Within r2SCAN+rVV10, Ta2CS2 (space group R-3m) is found to have an overall nucleus-to-nucleus thickness of the 2D sheet of 5.57 Å, a strain ε of the layer when freed from the bulk of 0.0 %, a bulk interlayer spacing of 8.58 Å and a shortest interlayer contact of 3.55 Å.
C2H3CuN4S (space group P21/c) was studied in r2SCAN+rVV10, where its overall nucleus-to-nucleus thickness of the 2D sheet equals 9.01 Å, its bulk interlayer spacing equals 7.81 Å and its shortest interlayer contact equals 2.22 Å.
Within r2SCAN+rVV10, monoclinic C6H6MnN4S2 (space group P2_1/c, #14) is found to have an overall nucleus-to-nucleus thickness of the 2D sheet of 9.85 Å, a bulk interlayer spacing of 8.14 Å and a shortest interlayer contact of 2.70 Å.
Within r2SCAN+rVV10, monoclinic Tl3Br7F (space group Cm, #8) is found to have an overall nucleus-to-nucleus thickness of the 2D sheet of 3.34 Å, a bulk interlayer spacing of 6.22 Å and a shortest interlayer contact of 3.61 Å.
Within r2SCAN+rVV10, C12H9Ag3As2N2O12 (space group P-1) is found to have an overall nucleus-to-nucleus thickness of the 2D sheet of 15.59 Å, a bulk interlayer spacing of 16.79 Å and a shortest interlayer contact of 2.26 Å.
Within r2SCAN+rVV10, hexagonal molybdenum diselenide (space group P-6m2, #187) is found to have an overall nucleus-to-nucleus thickness of the 2D sheet of 3.31 Å, a strain ε of the layer when freed from the bulk of 0.0 %, a bulk interlayer spacing of 7.16 Å and a shortest interlayer contact of 3.85 Å.
monoclinic VZnCl4 (space group P2/m, #10) was studied in r2SCAN+U+rVV10, where its overall nucleus-to-nucleus thickness of the 2D sheet equals 2.76 Å, its strain ε of the layer when freed from the bulk equals 0.0 %, its bulk interlayer spacing equals 5.78 Å and its shortest interlayer contact equals 3.67 Å.
monoclinic C6H8AgBrN2 (space group P2_1/c, #14) was studied in r2SCAN+rVV10, where its overall nucleus-to-nucleus thickness of the 2D sheet equals 7.44 Å, its bulk interlayer spacing equals 6.18 Å and its shortest interlayer contact equals 2.34 Å.
Within r2SCAN+rVV10, monoclinic GeAsP (space group P2_1, #4) is found to have an overall nucleus-to-nucleus thickness of the 2D sheet of 3.08 Å, a bulk interlayer spacing of 5.18 Å and a shortest interlayer contact of 3.47 Å.
monoclinic WNbSeS3 (space group Pm, #6) was studied in r2SCAN+rVV10, where its overall nucleus-to-nucleus thickness of the 2D sheet equals 3.25 Å, its strain ε of the layer when freed from the bulk equals 0.0 %, its bulk interlayer spacing equals 6.19 Å and its shortest interlayer contact equals 3.52 Å.
triclinic ZrSeSBr2 (space group P-1, #2) was studied in r2SCAN+rVV10, where its overall nucleus-to-nucleus thickness of the 2D sheet equals 4.32 Å, its bulk interlayer spacing equals 6.59 Å and its shortest interlayer contact equals 3.54 Å.
orthorhombic AlGeI (space group Cmcm, #63) was studied in r2SCAN+rVV10, where its overall nucleus-to-nucleus thickness of the 2D sheet equals 7.54 Å, its bulk interlayer spacing equals 10.58 Å and its shortest interlayer contact equals 4.23 Å.
Within r2SCAN+rVV10, orthorhombic BiNiTi (space group Pmma, #51) is found to have an overall nucleus-to-nucleus thickness of the 2D sheet of 6.68 Å, a bulk interlayer spacing of 9.95 Å and a shortest interlayer contact of 3.81 Å.
Within r2SCAN+rVV10, tetragonal RhRuBa2Si2 (space group P-4m2, #115) is found to have an overall nucleus-to-nucleus thickness of the 2D sheet of 5.41 Å, a strain ε of the layer when freed from the bulk of 0.0 %, a bulk interlayer spacing of 9.49 Å and a shortest interlayer contact of 4.96 Å.
Within r2SCAN+rVV10, CuSO4 (space group P21/m) is found to have an overall nucleus-to-nucleus thickness of the 2D sheet of 2.97 Å, a bulk interlayer spacing of 4.65 Å and a shortest interlayer contact of 2.92 Å.
Within r2SCAN+rVV10, monoclinic Al2SeS2 (space group C2/m, #12) is found to have an overall nucleus-to-nucleus thickness of the 2D sheet of 7.31 Å, a strain ε of the layer when freed from the bulk of 0.0 %, a bulk interlayer spacing of 9.84 Å and a shortest interlayer contact of 3.85 Å.
SrCa2Zn2Si2 (space group R-3m) was studied in r2SCAN+rVV10, where its overall nucleus-to-nucleus thickness of the 2D sheet equals 8.39 Å, its strain ε of the layer when freed from the bulk equals 0.3 %, its bulk interlayer spacing equals 11.96 Å and its shortest interlayer contact equals 4.19 Å.
rhombohedral RhNiBa2 (space group R3m, #160) was studied in r2SCAN+rVV10, where its overall nucleus-to-nucleus thickness of the 2D sheet equals 4.05 Å, its strain ε of the layer when freed from the bulk equals 0.3 %, its bulk interlayer spacing equals 8.39 Å and its shortest interlayer contact equals 4.97 Å.
Nb2Se3 (space group P3m1) was studied in r2SCAN+rVV10, where its overall nucleus-to-nucleus thickness of the 2D sheet equals 6.81 Å, its strain ε of the layer when freed from the bulk equals 0.0 %, its bulk interlayer spacing equals 9.92 Å and its shortest interlayer contact equals 3.69 Å.
monoclinic V2MgBr6 (space group C2/m, #12) was studied in r2SCAN+U+rVV10, where its overall nucleus-to-nucleus thickness of the 2D sheet equals 3.01 Å, its strain ε of the layer when freed from the bulk equals 0.0 %, its bulk interlayer spacing equals 6.23 Å and its shortest interlayer contact equals 3.88 Å.
monoclinic PdTa2Se2S4 (space group C2/m, #12) was studied in r2SCAN+rVV10, where its overall nucleus-to-nucleus thickness of the 2D sheet equals 3.52 Å, its bulk interlayer spacing equals 5.97 Å and its shortest interlayer contact equals 3.50 Å.
monoclinic manganese(II) thiocyanate (space group C2/m, #12) was studied in r2SCAN+rVV10, where its overall nucleus-to-nucleus thickness of the 2D sheet equals 3.38 Å, its bulk interlayer spacing equals 5.95 Å and its shortest interlayer contact equals 3.58 Å.
Within r2SCAN+rVV10, rhombohedral AgPt3Ba8 (space group R-3m, #166) is found to have an overall nucleus-to-nucleus thickness of the 2D sheet of 3.33 Å, a strain ε of the layer when freed from the bulk of 0.2 %, a bulk interlayer spacing of 7.33 Å and a shortest interlayer contact of 4.68 Å.
Within r2SCAN+rVV10, triclinic BaAsSe2F (space group P-1, #2) is found to have an overall nucleus-to-nucleus thickness of the 2D sheet of 10.49 Å, a bulk interlayer spacing of 13.40 Å and a shortest interlayer contact of 3.54 Å.